Calculated properties

| Formula | System | Method | Remark | Result |
|---|---|---|---|---|
| amorphous SiO2 with 4.1 OH per nm² | reaction O-H* + MoO2Cl2 → O-MoO2Cl* + HCl at a full inhibitor layer of pinacolborane (bound by HBpin + H* → BC6H12O2* + H2; 2.8 per nm²), less one molecule per cell,, 1.45 nm² cell | HSE06-D3(BJ)//r2SCAN+rVV10 | not checked against measurements; one patch of a glass that a learned potential made; the slab has a lower form | transition-state energy (relative to the separated reactants) 0.04 eV; activation barrier (from the adsorbed state) 0.81 eV; reaction energy (from the separated reactants to the adsorbed products) -0.28 eV; reaction energy (from the separated reactants to the separated products) 0.13 eV |
| a-Al₂O₃ (7.2 OH/nm²) | reaction [C6H6N]* + Mo(MeCp)(CO)2(NO) → [C6H6N]Mo(MeCp)(CO)(NO)* + CO (Mo(MeCp)(CO)2(NO) = dicarbonyl(methylcyclopentadienyl)(nitrosyl)molybdenum) at a full inhibitor layer of aniline (bound by aniline + OH* → C6H6N* + H2O; 4.5 per nm²), less one molecule per cell,, surface cell area 1.11 nm² | optB88-vdW//r2SCAN+rVV10 | not checked against measurements; an unconfirmed saddle; one patch of a glass that a learned potential made; the slab has a lower form | transition-state energy (relative to the separated reactants) 1.37 eV; activation barrier (from the adsorbed state) 2.20 eV |
| W(110) (clean surface) | reaction MoCl5 → MoCl4* + Cl* at a full inhibitor layer of hexanethiol (bound by HexSH → C6H13S* + ½ H2; 6.1 per nm²), surface cell area 1.48 nm² | optB88-vdW//r2SCAN+rVV10 | not checked against measurements; the inhibitors move aside, over an unknown barrier; the top may be a constrained point on the way into the layer | transition-state energy (relative to the separated reactants) 2.66 eV; shift of the transition-state energy by the inhibitor (inhibited less uninhibited surface, each at its best site) 8.65 eV |
| amorphous Si₃N₄ surface with 4.3 NH₂ nm⁻² and 4.3 NH nm⁻² | reaction Ru(PhEt)(Et-chd) → Ru(PhEt)* + Et-chd (Ru(PhEt)(Et-chd) = (1-ethyl-1,4-cyclohexadiene)(ethylbenzene)ruthenium) at a full inhibitor layer of acetic acid (bound by AcOH + NH2* → C2H3O2* + NH3; 4.3 per nm²), surface cell area 1.16 nm² | optB88-vdW//r2SCAN+rVV10 | not checked against measurements; from a constrained structure, not a true saddle; its edge-sharing tetrahedra may be unusually reactive; one patch of a glass that a learned potential made; the products lie above the transition state; the slab has a lower form | transition-state energy (relative to the separated reactants) 1.50 eV; shift of the transition-state energy by the inhibitor (inhibited less uninhibited surface, each at its best site) 0.56 eV |
| amorphous HfO2 with 6.7 OH per nm² | reaction O-[C3H9Si]* + Hf(NMe2)4 → O-Hf(NMe2)3* + [C3H9Si]NMe2 (Hf(NMe2)4 = tetrakis(dimethylamido)hafnium) at a full inhibitor layer of (diethylamino)trimethylsilane (bound by SiMe3(NEt2) + H* → SiC3H9* + C4H11N; 2.5 per nm²), 1.19 nm² cell | r2SCAN+rVV10 | not checked against measurements; an unconfirmed saddle; one patch of a glass that a learned potential made; other bonds change too | transition-state energy (relative to the separated reactants) 0.84 eV; activation barrier (from the adsorbed state) 1.73 eV |
| Ru(0001) (clean surface) | reaction Ru(C6H6)(chd) → Ru(chd)* + C6H6* (Ru(C6H6)(chd) = (benzene)(1,3-cyclohexadiene)ruthenium) at a full inhibitor layer of butanethiol (bound by BuSH → C4H9S* + ½ H2; 5.7 per nm²), surface cell area 1.57 nm² | r2SCAN+rVV10 | not checked against measurements; a surface atom is drawn up, over an unknown barrier; the top may be a constrained point on the way into the layer | transition-state energy (relative to the separated reactants) 6.94 eV; shift of the transition-state energy by the inhibitor (inhibited less uninhibited surface, each at its best site) 10.03 eV |
| hydrogenated amorphous silicon carbon nitride (SiCN:H) with 21 at.% H (model composition Si₄₆N₃₂C₂₆H₂₈) | reaction Si-C + NH3 → Si-NH2 + H-C of one molecule with one Si-C bond, one site picked for a low-lying product, d(Si–C) = 1.91 Å, attacked Si bound to 2 N + 2 C, leaving C to 1 H + 3 Si, ∠Si–C–X = 84°, 114°, 122° | rev-vdW-DF2 on r2SCAN+rVV10 geometries | barely checked against measurements; the glass is a bond-switching model; this glass's gap and easiest reactions may be those of defects; probably about 0.2 eV too low, to judge by coupled cluster on molecules | transition-state energy (relative to the free gas and the empty glass) 1.29 eV; activation barrier (from the molecule's lowest state beside the bond) 0.68 eV |
| Mo(110) (clean surface) | reaction Mo(cht)(CO)3 → Mo(cht)(CO)3* (between the inhibitors; Mo(cht)(CO)3 = tricarbonyl(cycloheptatriene)molybdenum) at a full inhibitor layer of bis(dimethylamino)dimethylsilane (bound by SiMe2(NMe2)2 → SiC6H17N2* + ½ H2; 2.0 per nm²), surface cell area 1.54 nm² | optB88-vdW//r2SCAN+rVV10 | not checked against measurements; the inhibitors move aside, over an unknown barrier; the top may be a constrained point on the way into the layer | transition-state energy (relative to the separated reactants) 0.23 eV; activation barrier (from the adsorbed state) 1.07 eV |